crystal, symmetry, system, theory, remark, result, expt.
HfZrSi2O8, Cmm2, on the lattice of HfZrTi2O8, PBE0, -, theoretical band gap 5.1 eV, -
cubic BN, "Fm-3m, cubic", -, DFT-PBE, doubtful: it includes the strain energy of another functional's geometry, energy relative to the wurtzite structure 1737 meV/atom, -
orthorhombic CoNi2Si6, "Immm, orthorhombic", -2.4% biaxial strain parallel to (001), MACE-MPA-0 (machine-learned potential), -, volume 13 Å³/atom, -
cubic ZrFe2C, "Fm-3m, cubic", -, MACE-MPA-0 (machine-learned potential), -, volume 11 Å³/atom, -
Cd3Pb2Se4Te, Cm, -, DFT-PBE, -, energy of formation -0.5 eV/atom, -
wurtzite ZnO, -, "uniaxial [0001] strain of +2.4%, laterally clamped", HSEsol, -, theoretical band gap 2.2 eV, "unstrained ZnO (wurtzite, P63mc): band gap = 3.37 eV (bulk)"
rhombohedral Au5Sn, "R32, rhombohedral", "ε_[11-20] = +1%, uniaxial", DFT-PBE, -, "density of states within about 0.2 eV of the Fermi level 0.288 states/eV per atom; energy relative to the unstrained cell 0.235 meV/atom; uniaxial stress, positive in tension 0.477 GPa", -
rhombohedral YAlO3, "R-3, rhombohedral", at a pressure of 4.5 GPa, DFT-PBEsol, -, lattice constant a 5.170 Å; lattice constant c 14.16 Å; density 4.982 g/cm³; mean distance to the nearest neighbour 1.951 Å; mean distance from the Y site to its 6 nearest neighbours 2.256 Å, "YAlO3 (perovskite, Pnma) at ambient pressure: density = 5.37 g/cm³ (single crystal)"
Be5ZnO6, Cm, +2% biaxial strain in the (001) plane, DFT-PBE, -, lattice constant a 15.09 Å; lattice constant b 2.836 Å; lattice constant c 4.518 Å; density 3.546 g/cm³; mean distance to the nearest neighbour 1.680 Å; shortest distance from Be to its first shell of neighbours 1.598 Å, -
rhombohedral Tl2MnC2O6, "R-3, rhombohedral", -, PBE+U, -, largest spin moment on one atom 4.650 μB, -
rock-salt GaN, Fm-3m, -, DFT (r2SCAN), -, energy relative to the wurtzite structure 473.3 meV/atom, -
tetragonal Sr2MnFeO6, "P4/mmm, tetragonal", sheared by +1.5% between the [110] and [001] axes, DFT-PBE, -, net moment 0.7 μB/atom, -